Simulation summary

BiLaO2Se (010) surface (P21/m), 8.1 Å film by GGA-PBEsol → VBM depth below vacuum 4.35 eV
Bi2Se3 (100) surface (P21/m), 14.4 Å film by HSE → VBM depth below vacuum 6.01 eV
Mg2SrO3 (100) surface (Immm), 8.3 Å film by r²SCAN → VBM depth below vacuum 4.35 eV
KCsS (100) surface (P4/nmm), 10.1 Å film by MVS → VBM depth below vacuum 3.04 eV
Pt2TiHfSe8, Nb substitutional on Pt (Nb_Pt) (site 1 of 2) in a sheet, 1 in 4 by HSE → VBM depth below vacuum 5.64 eV
CuHgSI (Pna21), (100) surface, 10.6 Å film by DFT-LDA → VBM depth below vacuum 5.40 eV
Ag2MgGeS4 (100) surface (I-4), 5.6 Å film by HSE → VBM depth below vacuum 6.33 eV
MgSnO2 (Ama2), (010) surface, 9.3 Å film by HSE → VBM depth below vacuum 4.75 eV